reaction AlH(CH3)2* → Al(CH3)2* + H* on Al-terminated γ-TiAl(110) precovered with 3.7 CH3CH(CH3)O per nm², lateral cell area: 1.37 nm² by optB88-vdW//rev-vdW-DF2 (remark: the same calculation in rev-vdW-DF2 missed its lab check on clean surfaces' barriers; the layer rearranges into a higher form than its reference, and a lower one may exist; the search may have missed a lower arrangement of the layer; the barrier may be far too high, as the top wasn't joined to the reactant; no saddle, as the path falls straight to the products; further bonds break past the saddle) -> maximum energy along the proposed path relative to the separately adsorbed products 1.54 eV
surface reaction O2(a) → 2 O(a) on iridium (211) precovered with 1.6 MeCp per square nanometre, lateral cell area: 1.82 nm² by optB88-vdW//rev-vdW-DF2 (remark: the same calculation in rev-vdW-DF2 missed its lab check on clean surfaces' barriers; no saddle was found on the path) -> maximum energy along the proposed path relative to the separately adsorbed products 2.64 eV